DFT results

## BiTaO4 [Pnna], Pb on Bi's site, in the growth that favours it most
r2SCAN with HSE06 band edges results
remark: further charges may be stable
formation energy E_f of the defect with charge -1 for a Fermi level at the top of the valence band: 2.39 eV

## TiSi2O6 [C2/c, #15], Al replacing Ti, in the growth environment that most promotes this defect
r2SCAN with HSE06 band edges results
formation energy E_f of the defect with charge +1 for a Fermi level at the top of the valence band: 1.46 eV
formation energy E_f of the defect with charge 0 for a Fermi level at the top of the valence band: 1.91 eV
formation energy E_f of the defect with charge -1 for a Fermi level at the top of the valence band: 3.33 eV